DFT results

Task: estimate the rev-vdW-DF2 result for the reaction CH3CH2CH* → CH3CH2C* + H* on Si/Ti-terminated Ti5Si3(0001) (remark: not checked against measurements; the program warned about an electronic state).
Answer: reaction energy (each species adsorbed separately) -1.07 eV

Q: What does r2SCAN+rVV10//rev-vdW-DF2 give for the reaction CH2C(C)CH* → CH2CC* + CH* on Al/Ru-terminated RuAl(110) (remark: not checked against measurements; the slab's lower magnetic state isn't used)?
A: The reaction energy (each species adsorbed separately) is -0.57 eV.